DFT results

* Ba<sub>3</sub>LaO<sub>4</sub> (space group #31), (010) face, thickness t = 7.6 Å: r²SCAN specific surface energy 0.26 J m-2
* CaTaIr (space group #129), (101) face, thickness t = 11.2 Å: vdW-DF-C09 (remark: doubtful: it includes the strain energy of another functional's geometry) specific surface energy 1.94 J m-2
* La<sub>5</sub>As<sub>4</sub>Bi (space group #139), (110) face, thickness t = 6.2 Å: rev-vdW-DF2 (remark: doubtful: it includes the strain energy of another functional's geometry) specific surface energy 0.68 J m-2
* YMoN3 (space group Ama2), (100) surface, 5.6 Å film: HSE specific surface energy 1.39 J m-2